Computed values

r²SCAN run on RhCu5 (space group Cmmm), (100) surface, 3.7 Å film (remark: doubtful) finished: near-Fermi-level density of states (DOS, window half-width ≈ 0.2 eV) = 0.581 states/eV per atom
MGGAC run on (0 0 1)-oriented TaBa2O4 surface (space group I4/mmm, tetragonal), film thickness 13.3 Å finished: near-Fermi-level density of states (DOS, window half-width ≈ 0.2 eV) = 0.324 states/eV per atom
LDA run on (0 0 1)-oriented PtNbSi surface (space group Pnma, orthorhombic), film thickness 7.4 Å finished: near-Fermi-level density of states (DOS, window half-width ≈ 0.2 eV) = 0.794 states/eV per atom
r2SCAN+SOC run on (1 0 0)-oriented MnPrSi surface (space group P4/nmm, tetragonal), film thickness 3.9 Å finished: near-Fermi-level density of states (DOS, window half-width ≈ 0.2 eV) = 1.167 states/eV per atom, max. atomic spin moment ms = 3.283 μB, maximum on-site orbital magnetic moment (absolute value) = 0.440 μB
r2SCAN+SOC run on (1 1 0)-oriented Sn2InCu surface (space group P4/mmm, tetragonal), film thickness 9.1 Å (remark: doubtful) finished: near-Fermi-level density of states (DOS, window half-width ≈ 0.2 eV) = 0.388 states/eV per atom
r²SCAN run on Ta2AlC MAX phase (space group P63/mmc), (10-10) surface, 13.3 Å film finished: near-Fermi-level density of states (DOS, window half-width ≈ 0.2 eV) = 0.434 states/eV per atom
LDA run on TiTaGe (space group I4/mmm), (001) surface, 14.1 Å film finished: near-Fermi-level density of states (DOS, window half-width ≈ 0.2 eV) = 0.738 states/eV per atom
r²SCAN run on (1 0 1)-oriented RhTa surface (space group P4/mmm, tetragonal), film thickness 18.2 Å finished: near-Fermi-level density of states (DOS, window half-width ≈ 0.2 eV) = 0.722 states/eV per atom
PBEsol+D3(BJ) run on (1 0 0)-oriented Zn2Ca2Sr surface (space group Cmmm, orthorhombic), film thickness 6.6 Å (remark: doubtful) finished: near-Fermi-level density of states (DOS, window half-width ≈ 0.2 eV) = 0.908 states/eV per atom
HSE06 run on AlAuTi (space group P-6m2, hexagonal) finished: near-Fermi-level density of states (DOS, window half-width ≈ 0.2 eV) = 0.470 states/eV per atom, Fermi-surface average of vF = 4.666 10⁵ m/s
PBEsol run on Sr2InSn (space group P21/m), (100) surface, 12.5 Å film finished: near-Fermi-level density of states (DOS, window half-width ≈ 0.2 eV) = 0.702 states/eV per atom
LDA run on Mo2Ti3, (0001) film, ~9 Å slab cut parallel to {111} of the cubic parent structure, with Nb occupying the outermost Ti sites finished: near-Fermi-level density of states (DOS, window half-width ≈ 0.2 eV) = 1.292 states/eV per atom